First-principles data

Li2AgSiF8 (space group Cmmm) | r2SCAN shifted to the HSE06 gap | refractive index na at 589 nm: 1.44 | n (E ∥ b, λ = 589 nm): 1.97 | refractive index along the c axis at 589 nm: 1.53
RuBa2RbO5 (space group Immm) | r2SCAN shifted to the HSE06 gap | refractive index na at 589 nm: 2.56 | n (E ∥ b, λ = 589 nm): 2.23 | refractive index along the c axis at 589 nm: 2.35
CsAc(SO4)2 (space group P21/m) | r2SCAN shifted to the HSE06 gap | refractive index at 589 nm in a direction 8° from the a axis: 1.63 | n (E ∥ b, λ = 589 nm): 1.64 | n (λ = 589 nm, E nearly ⊥ ab): 1.64
OsAg3Na2O6 (space group C2/m) | r2SCAN shifted to the HSE06 gap | n (λ = 589 nm, E at 12° to c): 1.92 | n (E ∥ b, λ = 589 nm): 3.08 | refractive index at 589 nm in a direction 30° from the a axis: 3.22
CaBi2O4 (space group R3m) | r2SCAN shifted to the HSE06 gap + SOC | refractive index perpendicular to the c axis at 589 nm: 2.62 | refractive index along the c axis at 589 nm: 2.66
Sn2ScNaF8 (space group P-1) | r2SCAN+rVV10 shifted to the HSE06 gap | refractive index at 589 nm in a direction 27° from the a axis: 1.63 | n (λ = 589 nm, E at 40° to c): 1.68 | n (λ = 589 nm, E at 57° to c): 1.69
InS (indium(II) sulfide) (space group C2/m) | r2SCAN+rVV10 shifted to the HSE06 gap | n (λ = 589 nm, E nearly ⊥ ab): 3.03 | n (E ∥ b, λ = 589 nm): 3.05 | refractive index at 589 nm in a direction 5° from the a axis: 3.75
C19H14NOPS (space group P-1) | r2SCAN+rVV10 shifted to the HSE06 gap | refractive index at 589 nm in a direction 23° from the a axis: 1.78 | n (λ = 589 nm, E at 21° to c): 1.93 | real part of the refractive index at 589 nm with the electric field 4° off the b axis: 2.00
Sc2GeO5 (space group C2/c) | r2SCAN shifted to the HSE06 gap | n (E ∥ b, λ = 589 nm): 1.90 | n (λ = 589 nm, E at 50° to c): 1.90 | refractive index at 589 nm in a direction 20° from the a axis: 1.94
hexagonal GaNaCs2F6 | r2SCAN shifted to the HSE06 gap | refractive index perpendicular to the c axis at 589 nm: 1.50 | refractive index along the c axis at 589 nm: 1.49
C4H14N2O7S2Zn (space group P-1) | r2SCAN+rVV10 shifted to the HSE06 gap | refractive index at 589 nm nearly normal to the ac plane: 1.65 | refractive index at 589 nm in a direction 12° from the a axis: 1.66 | n (λ = 589 nm, E at 10° to c): 1.68
Bi3LuO6 (space group R-3) | r2SCAN shifted to the HSE06 gap | refractive index perpendicular to the c axis at 589 nm: 2.39 | refractive index along the c axis at 589 nm: 2.30
ZnPd(NH3)4(C2O4)2·4H2O (space group I222) | r2SCAN+rVV10 shifted to the HSE06 gap | refractive index na at 589 nm: 1.56 | n (E ∥ b, λ = 589 nm): 1.52 | refractive index along the c axis at 589 nm: 1.69
MoCa2SrO6 (space group P2_1/c) | r2SCAN shifted to the HSE06 gap | n (λ = 589 nm, E at 5° to c): 2.15 | n (E ∥ b, λ = 589 nm): 2.19 | principal refractive index at 589 nm (axis close to the bc-plane normal): 2.20
Sc2CHF (space group P3m1) | r2SCAN shifted to the HSE06 gap | refractive index perpendicular to the c axis at 589 nm: 3.60 | refractive index along the c axis at 589 nm: 2.88
C12H28Cd3N30O2 (space group C2) | r2SCAN+rVV10 shifted to the HSE06 gap | n (E ∥ b, λ = 589 nm): 1.72 | principal refractive index at 589 nm (axis close to the bc-plane normal): 1.74 | n (λ = 589 nm, E at 7° to c): 1.86
Ag3YSe3 (space group P-31m) | r2SCAN shifted to the HSE06 gap | refractive index perpendicular to the c axis at 589 nm: 3.05 | refractive index along the c axis at 589 nm: 3.38
KCsC2 (space group Pnma) | r2SCAN shifted to the HSE06 gap | refractive index na at 589 nm: 1.67 | n (E ∥ b, λ = 589 nm): 1.85 | refractive index along the c axis at 589 nm: 1.67
PdBaIO6 (space group C2) | r2SCAN shifted to the HSE06 gap | refractive index along the c axis at 589 nm: 1.95 | real part of the refractive index at 589 nm with the electric field 21° off the b axis: 2.27 | refractive index at 589 nm in a direction 21° from the a axis: 2.33
CsLaTeBr2 (space group Cmcm) | r2SCAN+rVV10 shifted to the HSE06 gap | refractive index na at 589 nm: 2.32 | n (E ∥ b, λ = 589 nm): 2.04 | refractive index along the c axis at 589 nm: 2.32
PbAg2SeS (space group I4cm) | r2SCAN+rVV10 shifted to the HSE06 gap | refractive index perpendicular to the c axis at 589 nm: 4.60 | refractive index along the c axis at 589 nm: 3.82
PuSrO2I (space group P2_1/m) | r2SCAN+rVV10 shifted to the HSE06 gap | principal refractive index at 589 nm (axis close to the bc-plane normal): 1.99 | n (λ = 589 nm, E at 5° to c): 2.03 | n (E ∥ b, λ = 589 nm): 2.08
NpHBr2 (space group P6_3/mmc) | r2SCAN+rVV10 shifted to the HSE06 gap | refractive index perpendicular to the c axis at 589 nm: 2.16 | refractive index along the c axis at 589 nm: 2.05
U3RaK4O12 (space group R-3m) | r2SCAN shifted to the HSE06 gap + SOC | refractive index perpendicular to the c axis at 589 nm: 1.96 | refractive index along the c axis at 589 nm: 1.94
NpCsTeSe (space group R3m) | r2SCAN+rVV10 shifted to the HSE06 gap | refractive index perpendicular to the c axis at 589 nm: 3.00 | refractive index along the c axis at 589 nm: 2.47
C6H4Cl2O2 (space group P2_1/c) | r2SCAN+rVV10 shifted to the HSE06 gap | refractive index at 589 nm in a direction 19° from the a axis: 1.55 | n (E ∥ b, λ = 589 nm): 1.91 | n (λ = 589 nm, E at 12° to c): 2.06
Ni3O5H4 (space group P-3m1) | r2SCAN+U+rVV10 shifted to the HSE06 gap | refractive index perpendicular to the c axis at 589 nm: 1.88 | refractive index along the c axis at 589 nm: 1.87
KZnCO3F (space group P-6c2) | r2SCAN shifted to the HSE06 gap | refractive index perpendicular to the c axis at 589 nm: 1.61 | refractive index along the c axis at 589 nm: 1.49
Sr2P2O7 (distrontium diphosphate) (space group C2/m) | r2SCAN shifted to the HSE06 gap | n (λ = 589 nm, E at 14° to c): 1.59 | refractive index at 589 nm in a direction 24° from the a axis: 1.61 | n (E ∥ b, λ = 589 nm): 1.61
RbSb (space group P2_12_12_1) | r2SCAN+rVV10 shifted to the HSE06 gap | refractive index na at 589 nm: 3.45 | n (E ∥ b, λ = 589 nm): 2.92 | refractive index along the c axis at 589 nm: 3.17
Mg2PoSe (space group I-42d) | r2SCAN+rVV10 shifted to the HSE06 gap | refractive index perpendicular to the c axis at 589 nm: 2.51 | refractive index along the c axis at 589 nm: 2.54
NiZnF5 (space group C2/c) | r2SCAN+U shifted to the HSE06 gap | refractive index along the c axis at 589 nm: 1.59 | n (E ∥ b, λ = 589 nm): 1.82 | RI (589 nm, ⊥ bc plane): 2.07